Calculations on Zr2Ru (P-3m1) (on the lattice of Ta2Ru) with PBEsol (remark: without LO-TO splitting) yield a highest optical phonon frequency at Γ of 243 1/cm.

Calculations on rhombohedral thorium nitride fluoride (R-3m, No. 166) (+2.25% biaxial strain in the (0001) plane, other dimensions held) with PBEsol (remark: without LO-TO splitting) yield a highest optical phonon frequency at Γ of 561 1/cm.

With PBEsol, we obtain for orthorhombic Y₂ScRh₃Ni₃In₃ (Imm2, No. 44) (+0.5% biaxial strain in the (010) plane) (remark: without LO-TO splitting) a highest optical phonon frequency at Γ of 231 1/cm.

Calculations on tetragonal magnesium boronitride (P4/mmm, No. 123) (+1.2% uniaxial strain along [110]) with PBEsol (remark: without LO-TO splitting) yield a highest optical phonon frequency at Γ of 1739 1/cm.